Simulation summary

scalar-relativistic MP2 gives an isolated system of one neutral argon atom and one neutral cadmium atom (lowest-energy state found, with respect to the isolated atoms) (remark: not checked against measurements) an interatomic potential at 1.4 Å of 29.09 eV, an interatomic potential at 1.5 Å of 20.25 eV, an interatomic potential at 1.6 Å of 14.18 eV, an interatomic potential at 1.8 Å of 7.132 eV, an interatomic potential at 2 Å of 3.734 eV and an interatomic potential at 2.2 Å of 2.019 eV.
r2SCAN+rVV10 predicts that the reaction BH3(g) → BH2* + H* (dissociative adsorption; BH2 goes to the C atom and H to the Si atom) at an atom of a step's edge and the lower terrace's nearest (bare C and bare Si) on otherwise H-terminated 4H-SiC(0001) with bilayer steps (surface cell area 2.62 nm²) has a difference in zero-point energy between the product and the separated reactants (product minus reactants) of 0.16 eV.
DD-RSH-CAM predicts that Se on the O site in tetragonal rutile tin(IV) oxide (remark: an unsure finite-size correction; the host's gap may be too wide) has a transition level (6+/4+) above E_v of 1.81 eV.
transition-state theory on optB88-vdW//r2SCAN+rVV10 gives the reaction O-H* + Ru(tmm)(CO)3 → O-Ru(CO)3(tmm·H)* (Ru(tmm)(CO)3 = tricarbonyl(trimethylenemethane)ruthenium) at a full inhibitor layer of (dimethylamino)trimethylsilane (bound by SiMe3(NMe2) + H* → SiC3H9* + C2H7N; 3.4 per nm²), less one molecule per cell, on a-InGaZnO₄ with an OH site density of 6.9 sites/nm² (1.16 nm² periodic slab, gas held at 10 Pa) (remark: not checked against measurements; from a constrained structure, not a true saddle; one patch of a glass that a learned potential made; the product can fall back, so it assumes a further step that takes 1 s; the slab has a lower form; the true top may be higher; with estimated vibrations) a log₁₀ of the net reaction rate per surface site (s⁻¹) at 150 °C, side reactions ignored of -27.5, a log₁₀ of the net reaction rate per surface site (s⁻¹) at 250 °C, side reactions ignored of -24.9 and a log₁₀ of the net reaction rate per surface site (s⁻¹) at 350 °C, side reactions ignored of -23.1.
ωB97X-D3(BJ) gives the gas-phase abstraction Ru(cymene)(chd) + OH → Ru(cyclo[C(C(CH3)2)CHCHC(CH3)CHCH])(chd) + H2O (chd: 1,3-cyclohexadiene, cymene: p-cymene) a q_Hirshfeld(Ru) in product 1 of 0.33 e, a length of the newly formed O–H bond in the second product of 0.96 Å, a second-product Mayer bond order for the newly created O–H bond of 1.00 and a q_Hirshfeld(O) in product 2 of -0.33 e.
r2SCAN+rVV10 predicts that BF₃ on clean Cu(111) (intact molecule, surface coverage 1.14 nm^-2) has a surface preparation energy (distortion to the adsorption geometry) of 0.00 eV, an adsorbate deformation energy of 0.01 eV, an adsorbate-slab interaction energy, excluding deformation energies of -0.29 eV, a nonlocal dispersion contribution to the adsorption energy of -0.17 eV, a zero-point energy change upon adsorption (ΔZPE) of 0.00 eV and a maximum harmonic frequency of the adsorbate of 1429 cm-1.
PBE0-D3(BJ)//ωB97X-D3(BJ) gives the electron-attachment-induced cleavage of vapor-phase SbClBr into neutral SbBr and the atomic chlorine anion (remark: not checked against measurements) a thermodynamic threshold energy at 0 K of -0.30 eV.
r²SCAN gives 3C-SiC (F-43m) with N on 1.56% of the C sites (7.6×10²⁰ cm⁻³) (periodic array of neutral dopants, at the undoped r2SCAN lattice, no spin-orbit coupling) (remark: not checked against measurements) a ΔE_V on doping (host-core aligned) of -0.029 eV, a retained spectral weight at the valence band maximum (VBM) of 97 %, a VBM weight on N of 0.4 %, a CBM energy of the doped crystal relative to the pristine CBM, after alignment at the host cores of -0.042 eV, a Bloch spectral weight of the CB edge of 99 % and a N contribution to the conduction band minimum of 0.9 %.
binary-encounter-Bethe (BEB) theory on Hartree-Fock orbitals with an ωB97M-V threshold predicts that gaseous furan (remark: not checked against measurements) has a position of the maximum in the electron ionisation cross-section of 80 eV.
RPBE predicts that the La adatom on Al/La-terminated C15 Al2La(111) (top atoms shifted to the lowest form found in the cut's own cell) (remark: the same calculation in r2SCAN missed its lab check on pure metals' adatoms) has an energy barrier to migration of 1.07 eV.
r2SCAN-D4//ωB97X-D3(BJ) predicts that the gas-phase dissociative ionization e⁻ + Al(nPr)Cl → AlCl⁺ + nPr + 2 e⁻ (remark: not checked against measurements) has a thermodynamic threshold energy at 0 K of 10.37 eV.
r²SCAN gives interstitial N at the coincidence interface of C54 TiSi2(001) with Ru(0001) (one solute atom per 0.79 nm², matched at 1:3 surface cells, rotated by 29.9°, Ru strained by 2% and 1.4%, with a the shortest axis and c the longest) (remark: not checked against measurements; an idealized interface, with no sites tried inside the Ru; the conductor would break within itself first) a free-surface segregation energy from an interstitial site in bulk TiSi2 (negative if bound) (solute on the Ru fracture surface) of -1.83 eV.
r2SCAN+rVV10//rev-vdW-DF2 gives the reaction Co(Cp)* → Co* + (Cp)* on Co/Si-terminated CoSi2(110) (remark: the same calculation in rev-vdW-DF2 missed its lab check) an energy barrier for the surface reaction from the adsorbed initial state of 0.43 eV.
r2SCAN-D4//ωB97X-D3(BJ) predicts that the gas-phase ion-pair formation e⁻ + PH(iPr) → P(iPr)⁺ (rearranged) + H⁻ + e⁻ (remark: not checked against measurements) has a thermodynamic threshold energy at 0 K of 10.41 eV.
HSE06-D3//r2SCAN+rVV10 gives Sb(SiMe3)3 adsorbed on α-cristobalite SiO2(101) with 4.9 single silanols per nm² (coverage 0.61 per nm², intact) (remark: the same calculation in r2SCAN+rVV10 missed its lab check) an adsorbate binding energy E_b (more negative = stronger binding) of -1.12 eV.
LAK on r2SCAN geometries predicts that an O atom (bonded to 4 Zn at 1.96 to 2.05 Å) in amorphous ternary oxide containing indium and zinc in a mole ratio of 1 to 2 (defect-free quenched configuration #1) (remark: such values missed their lab check; a learned potential made the glass) has an electric quadrupole coupling constant C_Q of the O-17 nucleus of 1.79 MHz.
rev-vdW-DF2 gives the elementary step Ru(C₂H₅)(CO)₂* + * → Ru(CO)₂* + C₂H₅* on Ru(0001) a Ru-C bond length in the transition state (breaking bond) of 3.46 Å, an absolute value of the transition-state imaginary frequency, frozen slab of 68 cm-1, a net Bader charge of the adsorbate at the transition state of -0.48 e and a ZPVE correction to the forward barrier height of -0.06 eV.
HSE06-D3(BJ)//r2SCAN+rVV10 with a CCSD(T) cluster correction gives the etch step (*N)2(*NH)Si(OH) + HF(g) + HF(g) → (*N)2SiF(OH)···*NH2 + HF(g) (HF adding across the Si-N back bond (to *NH), with a second HF as the proton's relay) on β-Si3N4(0001) with 6.0 OH and 6.0 NH per nm² (1.50 nm² cell) (remark: r2SCAN+rVV10 missed its lab check on barriers; a higher saddle may lie on the way; the surface is metastable, as it has a lower form) an intrinsic activation barrier (referenced to the adsorbed reactants) of 1.04 eV, an E_TS (relative to separated reactants) of 0.04 eV, a reverse activation barrier measured from an intermediate state of 0.67 eV and an effective activation energy E_a,eff (largest rise from any state to any subsequent state, desorption included) of 1.52 eV.
RPBE//r2SCAN+rVV10 gives the etch step H(g) → H (on the site's own Si), with the surface's Ge-Si parted (the first reaction of H• near the Si-Si dimer bond of (*Ge)(*Si)(*SiH)SiH; Ge in place of one of the site's Si neighbours) on Si(100)-(2×1):H with one H on each dimer atom (surface unit cell of 1.18 nm²) (remark: not checked against measurements) a reaction energy from the separated reactants to the product of -1.03 eV.
LAK + Boltzmann transport with a constant mean free path gives Li₃Pb (Fm3̄m) (after r2SCAN structural relaxation) (remark: not checked against measurements) a three-axis average of the transverse orbital MR at a field-mean free path product of 100 T nm of 0.63 %, a three-axis average of the transverse orbital MR at a field-mean free path product of 1000 T nm of 23 %, a longitudinal Lorentz-force magnetoresistance Δρ/ρ_0 (three-axis mean, B × mean free path = 100 T nm) of 0.55 % and a longitudinal Lorentz-force magnetoresistance Δρ/ρ_0 (three-axis mean, B × mean free path = 1000 T nm) of 18 %.
r2SCAN+rVV10 gives HCl on clean Ag(111) (intact molecule, surface coverage 0.87 nm^-2) a surface preparation energy (distortion to the adsorption geometry) of 0.00 eV, an adsorbate deformation energy of 0.01 eV, an adsorbate-slab interaction energy, excluding deformation energies of -0.25 eV, a nonlocal dispersion contribution to the adsorption energy of -0.14 eV, a zero-point energy change upon adsorption (ΔZPE) of 0.01 eV and a maximum harmonic frequency of the adsorbate of 2694 cm-1.
scalar-relativistic LDA gives an isolated pair of neutral Sn and Ba atoms (lowest electronic state found, relative to the separate atoms) (remark: not checked against measurements) an interatomic potential at 2.4 Å of -0.231 eV, an interatomic potential at 2.6 Å of -1.107 eV and an interatomic potential at 2.8 Å of -1.623 eV.
HSE06 on r2SCAN geometries predicts that Mg on Ga's site at the prismatic stacking fault on (11-20) in gallium mononitride (GaN) (P6₃mc) (displacement vector 1/2[11̄01], charge state -1) (remark: not checked against measurements) has an E_seg at the site nearest the fault plane, negative for binding of -0.135 eV.
B2GP-PLYP-D3(BJ)//ωB97X-D3(BJ) predicts that the gas-phase dissociative ionization e⁻ + GeHFCl2 → GeHCl2 + F⁺ + 2 e⁻ (remark: not checked against measurements) has a thermodynamic threshold energy at 0 K of 22.64 eV.